When Pd replacing Ga in beta-gallium oxide (lowest-energy configuration for each charge state) is calculated with r2SCAN (remark: not checked against measurements), the relaxation volume of the defect with charge -1, electron chemical potential at the VBM is 9.1 Å^3 and the relaxation volume in charge state -1 with the Fermi level at the conduction band minimum is 1.9 Å^3.
We ran rev-vdW-DF2 on CH3C(CH2)NC(CH3)N adsorbed on Al/Ni-terminated NiAl(110) and found that its total net Bader charge summed over the adsorbate atoms is -1.40 e, its work-function difference between the surface with and without the adsorbate, one adsorbate per 0.94 nm² is -0.90 eV and its highest harmonic vibrational frequency of the adsorbate is 3142 1/cm.
We ran optB88-vdW//r2SCAN+rVV10 on the reaction [C4H12NSi]* + Ru(dmbd)(CO)3 → [C4H12NSi]Ru(dmbd)(CO)2* + CO (Ru(dmbd)(CO)3 = tricarbonyl(2,3-dimethylbutadiene)ruthenium) at a full inhibitor layer of bis(dimethylamino)dimethylsilane (bound by SiMe2(NMe2)2 + H* → SiC4H12N* + C2H7N; 2.1 per nm²) on amorphous SiO2 with 4.1 OH per nm² (1.45 nm² cell) (remark: not checked against measurements; an unconfirmed saddle; one patch of a glass that a learned potential made; the slab has a lower form) and found that its saddle-point energy relative to the isolated reactants is 0.84 eV and its activation energy from the adsorbed state is 1.86 eV.
When the surface reaction CH3NCH_ads → CH3NC_ads + H_ads on IrAl(110), Al/Ir termination is calculated with r2SCAN+rVV10//rev-vdW-DF2 (remark: not checked against measurements), the ΔE_rxn (species adsorbed separately) is -0.29 eV.
We ran r2SCAN on Bi replacing Ge in zinc-blende Ge0.5Si0.5 (ordered structure, +1 charge state) and found that its bismuth–silicon distance for the 4 closest silicon neighbors is 2.64 Å and its radial force constant kr between Bi and each of its 4 nearest Si neighbours is 6.9 eV/Å².
When the reaction O-H* + Ru(EtCp)(NC4H4) → O-Ru(EtCp)* + pyrrole (Ru(EtCp)(NC4H4) = (ethylcyclopentadienyl)(pyrrolyl)ruthenium) on hydroxylated m-ZrO2(-111) with 4.5 bridging OH/nm² (1.33 nm² supercell) is calculated with HSE06-D3(BJ)//r2SCAN+rVV10 (remark: r2SCAN+rVV10 missed its lab check on barriers; a higher saddle may lie on the way; a lower path may exist), the activation energy from the adsorbed state is 1.65 eV and the saddle-point energy relative to the isolated reactants is -0.22 eV.
We ran r2SCAN on the 12 O atoms (those within 4 Å of the defect) at interstitial H (charge -1; as H on metal; nearest metals Ga at 1.6 Å, In at 2.4 Å, Zn at 2.9 Å, Ga at 2.9 Å and Ga at 3.0 Å) in amorphous 1:3:6 indium-gallium-zinc oxide (remark: not checked against measurements; a learned potential made the glass; usually not the lowest form at this charge; without the cell's charged background, about 0.2 eV higher per unit of positive charge) and found that its average initial-state O 1s core-level binding energy shift relative to the same atoms in the defect-free structure is -0.01 eV.
We ran PBEsol on ZrO2 in the tetragonal P42/nmc phase with 6.25% cerium substitution on the cation sublattice (in-plane cell vectors of the polar phase's (111) plane scaled by 0% biaxial strain, own orientation of lowest energy, one special quasi-random Zr30Ce2O64 cell) (remark: not checked against measurements) and found that its mean electronic dielectric constant is 5.74.
We ran PBEsol ΔSCF on r2SCAN+rVV10 geometries on a surface Cu atom (bonded to 9 Cu, and to C of the adsorbate; 0.1 Å above the adsorbate-free surface's top heavy atom; one of 2 alike) beside intact adsorbed CoCp(CO)2 on clean Cu(111) (1.14 nm⁻² coverage) (remark: its lab check passed, but had no case like this) and found that its Cu 2p3/2 XPS peak position on a Fermi-referenced binding-energy scale calibrated with one measured line is 933.13 eV and its Cu 2p3/2 binding energy shift relative to the substrate peak is 0.32 eV.
When the reaction Co(Me-amd)2(g) + 2 SiH3N(CH3)2(g) → CoSi2(s) + HMe-amd(g) + CH3NCNCH3(g) + 2 HN(CH3)2(g) + 1/2 C2H4(g) + 2 H2(g) (HMe-amd: N,N'-dimethylacetamidine, Me-amd: N,N'-dimethylacetamidinate) is calculated with rev-vdW-DF2 (remark: this method missed its lab check, putting depositions too far uphill), the ΔE_rxn (electronic) is -0.85 eV, the Gibbs free energy of reaction at 200 °C and 1 bar partial pressure of each gas is -2.89 eV, the Gibbs free energy of reaction at 300 °C and 1 bar partial pressure of each gas is -3.31 eV and the Gibbs free energy of reaction at 400 °C and 1 bar partial pressure of each gas is -3.72 eV.
We ran rev-vdW-DF2 on SiClN(CH3)2(ads) → N(CH3)2(ads) + SiCl(ads) on Si-terminated t-WSi2(112) (remark: this method missed its lab check) and found that its activation energy from the adsorbed reactant is 0.10 eV.
When the gas-phase reaction Zn(NiPr2)2 → ZnH(NiPr2) + iPrN=CMe2 is calculated with CCSD(T)//PBE0-D3(BJ) (remark: not checked against measurements), the reaction enthalpy at 298 K is 99.9 kJ/mol.
When slip by 1/2[1-10] on the (111) plane in indium arsenide in F-43m, no. 216 (shuffle set, free-electron concentration of 10×10²⁰ cm⁻³) is calculated with LDA on r2SCAN geometries (remark: not checked against measurements), the unstable stacking energy, atoms relaxed laterally as well as along the fault normal is 472 mJ/m².
When a single Sn_ad on clean NiSi(010) (standard Pnma setting, b shorter than a and c) (including reactive configurations with the surface) is calculated with r2SCAN+rVV10 (remark: this method missed its lab check; may include a change of the surface itself; it reacts with the surface, and a lower structure may well be missing; the thin slab distorts; the surface is metastable, as it has a lower form), the energy released on adsorbing a free atom from vacuum (positive if exothermic) is 4.39 eV.
When the reaction Ta((CH3)3CNH)(NH)* → Ta((CH3)3CNH2)N* on N-terminated ε-TaN(10-11) is calculated with harmonic transition-state theory on r2SCAN+rVV10//rev-vdW-DF2 (remark: the same calculation in rev-vdW-DF2 missed its lab check on barriers), the log10 k_fwd (s⁻¹) at 200 °C is -5.1, the log10 k_fwd (s⁻¹) at 300 °C is -1.9, the log10 k_fwd (s⁻¹) at 400 °C is 0.3 and the common logarithm of the rate constant of the back reaction in s⁻¹ at 300 °C is 2.4.
When a C atom (bonded to O, and to Si of the surface) of intact adsorbed CO on bare Si(100) in the p(2×2) buckled-dimer reconstruction (0.85 nm⁻² coverage) is calculated with r2SCAN on r2SCAN+rVV10 geometries, the ground-state partial charge on C from Bader analysis is 0.67 e.
We ran DD-RSH-CAM on interstitial Co in HfO2 in Pca21 (remark: a lower state may be missing; less sure for a partly filled d or f shell; this method missed its lab check) and found that its transition level ε(1-/0) measured from the VBM is 5.86 eV and its transition level ε(1-/0) measured down from the CBM is 1.25 eV.
We ran r2SCAN on a Ga atom (bonded to 4 O at 1.82 to 1.88 Å) (the lower in coupling of 2 such) in amorphous 5:1:3 indium-gallium-zinc oxide (undefected host, quenched structure no. 1) (remark: such values missed their lab check; a learned potential made the glass) and found that its C_Q(⁷¹Ga) is -13.2 MHz and its EFG asymmetry parameter η is 0.45.
We ran LDA on r2SCAN+rVV10 geometries on a freestanding (111)-oriented Hf0.5Zr0.5O2 thin film 5 cation layers thick, cut from the ferroelectric orthorhombic Pca2_1 phase (polar axis c, Hf and Zr in alternate planes, with 1 × (O replaced by N on the positive face and H⁺ added on the negative face) per 45 Å² cell) (remark: not checked against measurements; sensitive to the arrangement of H) and found that its E_vac at the face with positive polarisation charge referenced to E_vac at the face with negative polarisation charge is 0.69 eV.
We ran r2SCAN on aluminum in Fm-3m, no. 225 (uniaxial tension along [100] superimposed on a constant hydrostatic tensile stress of 2 GPa, other stress components relaxed, stress and strain relative to the hydrostatic state) (remark: past the first instability in r2SCAN) and found that its H(ε = 20%) − H(ε = 0) in tension is 133.3 meV atom⁻¹, its H(ε = 22.5%) − H(ε = 0) in tension is 161.6 meV atom⁻¹, its H(ε = 25%) − H(ε = 0) in tension is 191.3 meV atom⁻¹, its H(ε = 27.5%) − H(ε = 0) in tension is 222.0 meV atom⁻¹, its H(ε = 30%) − H(ε = 0) in tension is 253.0 meV atom⁻¹ and its H(ε = 32.5%) − H(ε = 0) in tension is 283.9 meV atom⁻¹.
We ran r2SCAN on interstitial H (charge 0; as H on metal; nearest metals Zn at 1.7 Å, In at 2.2 Å, Ga at 2.7 Å, Ga at 3.1 Å and Ga at 3.2 Å) in amorphous form of InGaZnO4 (remark: not checked against measurements; a learned potential made the glass; the structure isn't a minimum in HSE06; this form is never the stable one in HSE06) and found that its square root of the second central moment of the full EPR spectrum due to In, Ga and H hyperfine interactions is 19.3 mT, its RMS field spread σB of the whole In, Ga and H EPR hyperfine pattern about its center of gravity (largest single-nucleus contribution excluded) is 13.2 mT and its spin participation ratio (as a fraction of a cell of about 170 atoms) is 0.054.
When gaseous BH2(OEt) (name: ethoxyborane) is calculated with B2GP-PLYP-D3(BJ)//ωB97X-D3(BJ) (remark: not checked against measurements), the vertical ionisation energy (VIE) is 11.30 eV and the adiabatic IE is 10.19 eV.
We ran r2SCAN+rVV10//rev-vdW-DF2 on the reaction SiH2I* → SiH2* + I* on Si/Ti-terminated C54-TiSi2(131) (axes a < b < c) (remark: the same calculation in rev-vdW-DF2 missed its lab check; no saddle was found on the path) and found that its energy barrier of the proposed pathway from the adsorbed reactant is 0.00 eV.
We ran PBEsol on interstitial C at the Σ3 (112)[1-10] symmetric tilt grain boundary in CsCl-type RhAl (one solute atom per 0.87 nm²) (remark: not checked against measurements) and found that its E_seg,min (bulk interstitial reference in RhAl, negative = bound) is -1.91 eV.